Computed values

Formula & System & Functional & Remark & ΔE$_{B}$(Al 2p3/2) relative to the substrate line [eV] \\
\hline
bare alpha-Al$_{2}$O$_{3}$ (0001) & surface Al atom (bonded to 3 O, and to N of the adsorbate; 0.6 Å above the adsorbate-free surface's top heavy atom; one of 2 alike) beside reacted SiMe2(NMe2)2 (split into C4H12NSi (on Al and O) and C2H6N (on Al)), 0.73 nm⁻² coverage & HSE06 ΔSCF on r2SCAN+rVV10 geometries & its lab check passed, but had no case like this; other products may be lower & -0.75 \\